First-principles data

the yttrium silver aluminum germanide Y<sub>3</sub>Ag<sub>3</sub>Al<sub>7</sub>Ge (space group P-1, #2) (middle pair) was studied in r2SCAN+SOC, where its density of states within about 0.4 eV of the Fermi energy equals 0.377 states/eV per atom. the Ca-Pt-Au-Sn compound Ca<sub>2</sub>Pt<sub>4</sub>AuSn<sub>3</sub> (space group C222, #21) was studied in GGA-PBEsol, where its density of states within about 0.4 eV of the Fermi energy equals 0.414 states/eV per atom. Within r²SCAN, a neutral interstitial H atom in Zr-Ta compound ZrTa<sub>2</sub> (space group Fd-3m, #227) (24-atom cell) is found to have a density of states within about 0.4 eV of the Fermi energy of 1.612 states/eV per atom. The (001) surface plane of bismuth gallium selenide BiGaSe<sub>3</sub> (space group P2<sub>1</sub>/m, #11) (20.0 Å film) was studied in GGA-PBEsol, where its EA equals 3.9 eV.